Computed values

Compound	Space group	Functional	Result
La3TiP5	P63/mcm, #193	r2SCAN meta-GGA	Drude plasma energy ħΩ_p 3.31 eV; √⟨v_F²⟩ 6.13 ×10⁵ m/s; electrical resistivity times electron MFP 32.2 ×10⁻¹⁶ Ω m²; ωp,min 1.79 eV; maximum plasma frequency 5.15 eV; resistivity–mean free path product along the best axis 16.1 ×10⁻¹⁶ Ω m²
In6Ga2Sn	C2/m, #12	r2SCAN meta-GGA	Drude plasma energy ħΩ_p 7.37 eV; √⟨v_F²⟩ 10.8 ×10⁵ m/s; electrical resistivity times electron MFP 10.6 ×10⁻¹⁶ Ω m²; ωp,min 5.98 eV; maximum plasma frequency 8.24 eV; resistivity–mean free path product along the best axis 8.74 ×10⁻¹⁶ Ω m²
Ba3CaSn2O9	P-3m1	r2SCAN meta-GGA	Drude plasma energy ħΩ_p 1.49 eV; √⟨v_F²⟩ 1.74 ×10⁵ m/s; electrical resistivity times electron MFP 40.5 ×10⁻¹⁶ Ω m²; ωp,min 0.72 eV; maximum plasma frequency 1.75 eV; resistivity–mean free path product along the best axis 29.6 ×10⁻¹⁶ Ω m²
MoNiB2	P21/m	r2SCAN meta-GGA	Drude plasma energy ħΩ_p 4.15 eV; √⟨v_F²⟩ 4.95 ×10⁵ m/s; electrical resistivity times electron MFP 14.9 ×10⁻¹⁶ Ω m²; ωp,min 3.37 eV; maximum plasma frequency 5.22 eV; resistivity–mean free path product along the best axis 10.7 ×10⁻¹⁶ Ω m²
MgPdAl	Imma, #74	r2SCAN meta-GGA	Drude plasma energy ħΩ_p 5.35 eV; √⟨v_F²⟩ 8.11 ×10⁵ m/s; electrical resistivity times electron MFP 15.2 ×10⁻¹⁶ Ω m²; ωp,min 4.30 eV; maximum plasma frequency 6.51 eV; resistivity–mean free path product along the best axis 11.0 ×10⁻¹⁶ Ω m²
Y3Ni4Ga2	C2/m, #12	r2SCAN meta-GGA	Drude plasma energy ħΩ_p 3.45 eV; √⟨v_F²⟩ 3.79 ×10⁵ m/s; electrical resistivity times electron MFP 16.9 ×10⁻¹⁶ Ω m²; ωp,min 2.54 eV; maximum plasma frequency 4.49 eV; resistivity–mean free path product along the best axis 10.9 ×10⁻¹⁶ Ω m²
Ba2PdGa	R3m, #160	r²SCAN+rVV10	Drude plasma energy ħΩ_p 2.69 eV; √⟨v_F²⟩ 3.76 ×10⁵ m/s; electrical resistivity times electron MFP 30.7 ×10⁻¹⁶ Ω m²; ωp,min 1.95 eV; maximum plasma frequency 3.00 eV; resistivity–mean free path product along the best axis 25.5 ×10⁻¹⁶ Ω m²
BaSrAuGeSi2	Fmmm	r2SCAN meta-GGA	Drude plasma energy ħΩ_p 1.48 eV; √⟨v_F²⟩ 3.41 ×10⁵ m/s; electrical resistivity times electron MFP 84.9 ×10⁻¹⁶ Ω m²; ωp,min 0.99 eV; maximum plasma frequency 2.07 eV; resistivity–mean free path product along the best axis 44.1 ×10⁻¹⁶ Ω m²
Ti2NbFe9	R-3m, #166	r2SCAN meta-GGA	Drude plasma energy ħΩ_p 2.81 eV; √⟨v_F²⟩ 2.70 ×10⁵ m/s; electrical resistivity times electron MFP 18.5 ×10⁻¹⁶ Ω m²; ωp,min 2.43 eV; maximum plasma frequency 2.99 eV; resistivity–mean free path product along the best axis 16.6 ×10⁻¹⁶ Ω m²
TlSnAsTe3	P21/m, #11	r²SCAN+rVV10	Drude plasma energy ħΩ_p 1.05 eV; √⟨v_F²⟩ 3.37 ×10⁵ m/s; electrical resistivity times electron MFP 158 ×10⁻¹⁶ Ω m²; ωp,min 0.79 eV; maximum plasma frequency 1.16 eV; resistivity–mean free path product along the best axis 124 ×10⁻¹⁶ Ω m²
Ca3Ga2Bi4	C2/c, #15	r²SCAN+rVV10	Drude plasma energy ħΩ_p 0.28 eV; √⟨v_F²⟩ 2.17 ×10⁵ m/s; ωp,min 0.20 eV; maximum plasma frequency 0.36 eV
Sc2Co3Al	R-3m	r2SCAN meta-GGA	Drude plasma energy ħΩ_p 2.68 eV; √⟨v_F²⟩ 2.66 ×10⁵ m/s; electrical resistivity times electron MFP 19.2 ×10⁻¹⁶ Ω m²; ωp,min 2.31 eV; maximum plasma frequency 3.31 eV; resistivity–mean free path product along the best axis 13.4 ×10⁻¹⁶ Ω m²
CaPt2Si3	C2/m, #12	r2SCAN meta-GGA	Drude plasma energy ħΩ_p 3.58 eV; √⟨v_F²⟩ 6.29 ×10⁵ m/s; electrical resistivity times electron MFP 25.8 ×10⁻¹⁶ Ω m²; ωp,min 1.60 eV; maximum plasma frequency 5.45 eV; resistivity–mean free path product along the best axis 11.9 ×10⁻¹⁶ Ω m²
Ti3CO2	Fddd, #70	r2SCAN meta-GGA	Drude plasma energy ħΩ_p 3.06 eV; √⟨v_F²⟩ 3.05 ×10⁵ m/s; electrical resistivity times electron MFP 17.2 ×10⁻¹⁶ Ω m²; ωp,min 2.41 eV; maximum plasma frequency 3.76 eV; resistivity–mean free path product along the best axis 11.8 ×10⁻¹⁶ Ω m²
Y3Cu4As4O2	I4/mmm, #139	r2SCAN meta-GGA	Drude plasma energy ħΩ_p 3.09 eV; √⟨v_F²⟩ 5.08 ×10⁵ m/s; electrical resistivity times electron MFP 28.1 ×10⁻¹⁶ Ω m²; ωp,min 0.73 eV; maximum plasma frequency 3.74 eV; resistivity–mean free path product along the best axis 19.3 ×10⁻¹⁶ Ω m²
Y2NiRh	Amm2	r2SCAN meta-GGA	Drude plasma energy ħΩ_p 3.94 eV; √⟨v_F²⟩ 4.82 ×10⁵ m/s; electrical resistivity times electron MFP 15.9 ×10⁻¹⁶ Ω m²; ωp,min 3.31 eV; maximum plasma frequency 4.34 eV; resistivity–mean free path product along the best axis 13.6 ×10⁻¹⁶ Ω m²
MoMnIr6	P4/mmm	r2SCAN meta-GGA	Drude plasma energy ħΩ_p 5.25 eV; √⟨v_F²⟩ 5.02 ×10⁵ m/s; electrical resistivity times electron MFP 10.0 ×10⁻¹⁶ Ω m²; ωp,min 4.57 eV; maximum plasma frequency 5.56 eV; resistivity–mean free path product along the best axis 9.07 ×10⁻¹⁶ Ω m²
Ca4Pt2AgAu	R-3m, #166	r2SCAN meta-GGA	Drude plasma energy ħΩ_p 5.26 eV; √⟨v_F²⟩ 6.61 ×10⁵ m/s; electrical resistivity times electron MFP 13.3 ×10⁻¹⁶ Ω m²; ωp,min 5.23 eV; maximum plasma frequency 5.32 eV; resistivity–mean free path product along the best axis 13.2 ×10⁻¹⁶ Ω m²
AgTe5	Cm	r²SCAN+rVV10	Drude plasma energy ħΩ_p 2.12 eV; √⟨v_F²⟩ 3.95 ×10⁵ m/s; electrical resistivity times electron MFP 46.5 ×10⁻¹⁶ Ω m²; ωp,min 1.14 eV; maximum plasma frequency 2.98 eV; resistivity–mean free path product along the best axis 24.8 ×10⁻¹⁶ Ω m²
VMo5	Cmmm, #65	r2SCAN meta-GGA	Drude plasma energy ħΩ_p 7.16 eV; √⟨v_F²⟩ 7.85 ×10⁵ m/s; electrical resistivity times electron MFP 7.96 ×10⁻¹⁶ Ω m²; ωp,min 6.94 eV; maximum plasma frequency 7.37 eV; resistivity–mean free path product along the best axis 7.69 ×10⁻¹⁶ Ω m²
RhPt2Zn	P4/mmm, #123	r2SCAN meta-GGA	Drude plasma energy ħΩ_p 6.46 eV; √⟨v_F²⟩ 5.69 ×10⁵ m/s; electrical resistivity times electron MFP 7.36 ×10⁻¹⁶ Ω m²; ωp,min 6.16 eV; maximum plasma frequency 6.60 eV; resistivity–mean free path product along the best axis 7.23 ×10⁻¹⁶ Ω m²
YRh4GaSn2	R-3m, #166	r2SCAN meta-GGA	Drude plasma energy ħΩ_p 4.14 eV; √⟨v_F²⟩ 4.76 ×10⁵ m/s; electrical resistivity times electron MFP 16.2 ×10⁻¹⁶ Ω m²; ωp,min 2.69 eV; maximum plasma frequency 4.71 eV; resistivity–mean free path product along the best axis 12.7 ×10⁻¹⁶ Ω m²
CdBiSb	C2, #5	r²SCAN+rVV10	Drude plasma energy ħΩ_p 1.70 eV; √⟨v_F²⟩ 5.86 ×10⁵ m/s; electrical resistivity times electron MFP 115 ×10⁻¹⁶ Ω m²; ωp,min 0.76 eV; maximum plasma frequency 2.73 eV; resistivity–mean free path product along the best axis 50.0 ×10⁻¹⁶ Ω m²
LaAuZn	P63/mmc	r2SCAN meta-GGA	Drude plasma energy ħΩ_p 4.25 eV; √⟨v_F²⟩ 5.20 ×10⁵ m/s; electrical resistivity times electron MFP 15.7 ×10⁻¹⁶ Ω m²; ωp,min 4.18 eV; maximum plasma frequency 4.29 eV; resistivity–mean free path product along the best axis 15.5 ×10⁻¹⁶ Ω m²